Computed values

1. hexagonal CuNiSr2 (P63/mmc, #194): PBEsol K0 26 GPa
2. tetragonal Ni2PdCu5 (I4/mmm, #139): EAM (force field) K0 123 GPa
3. TiCo4Ir (F-43m): r²SCAN (remark: doubtful) K0 226 GPa
4. orthorhombic CSi4 (Imm2, #44): r²SCAN K0 117 GPa
5. CrSeS (P3m1), on the lattice of VSeS: rev-vdW-DF2 K0 41 GPa
6. monoclinic Co3Mn5B8 (Cm, #8): PET-OMat-S (machine-learned potential) K0 244 GPa
7. monoclinic SnGe5S3Te3 (Cm, #8): PET-OMat-S (machine-learned potential) K0 28 GPa
8. tetragonal Al4CuNi5 (P4/mmm, #123): PET-OMat-S (machine-learned potential) K0 161 GPa
9. rhombohedral BaNa4As2 (R-3m, #166): SevenNet-l3i5 (machine-learned potential) K0 26 GPa
10. Ga7P2As4Sb (R3m): PET-OMAD-S (machine-learned potential) K0 65 GPa
11. tetragonal Al3Co2Nb (P4/mmm, #123): SevenNet-0 (machine-learned potential) K0 197 GPa
12. trigonal ZnMgSe2 (P3m1, #156): PET-MAD-S 1.6 (machine-learned potential) K0 53 GPa
13. beta-zirconium nitride bromide: rev-vdW-DF2 K0 51 GPa
14. trigonal Mg3HgSe3Te (P3m1, #156): PET-OMat-S (machine-learned potential) K0 41 GPa
15. hexagonal Hf3Nb3GeSi2 (P-62m, #189): PET-OMat-S (machine-learned potential) K0 156 GPa
16. tetragonal PbPd5Sb (P4/mmm, #123): PET-MAD-S 1.6 (machine-learned potential) K0 124 GPa
17. Y2ScInN (P4/mmm): AM05 K0 98 GPa
18. cubic Zr3MgAs (Pm-3m, #221): vdW-DF-cx K0 91 GPa
19. triclinic C12H4F4Cl2O2 (P-1, #2): r2SCAN+D3(BJ) K0 11 GPa
20. cubic InRu2Nb (Fm-3m, #225): PBEsol K0 235 GPa
21. Ta4C3 (R-3m), on the lattice of Hf4C3: SevenNet-l3i5 (machine-learned potential) K0 147 GPa
22. Ru2VO6 (P42/mnm): PBEsol K0 279 GPa
23. tetragonal NiNbTa (P4/nmm, #129): SevenNet-l3i5 (machine-learned potential) K0 223 GPa
24. tetragonal MnK2Br4 (I4/mmm, #139), on the lattice of Rb2MnBr4: PBEsol K0 14 GPa
25. monoclinic Mo3Si5Ge (C2, #5): PBEsol K0 214 GPa
26. triclinic Ga2HgS2Se2 (P1, #1): r²SCAN K0 41 GPa
27. tetragonal ScYTe (P4/nmm, #129): PBEsol K0 75 GPa
28. LiAgIn2Se4 (I-4): HISS K0 42 GPa
29. cubic W2Nb (Fd-3m, #227): PBEsol K0 262 GPa
30. MgCu2ZnO4 (C2): SevenNet-l3i5 (machine-learned potential) K0 118 GPa
31. orthorhombic RhFeCaP2 (F222, #22), F222 order: PET-OMat-S (machine-learned potential) K0 70 GPa
32. trigonal ThNa2Sb2 (P-3m1, #164): r²SCAN K0 38 GPa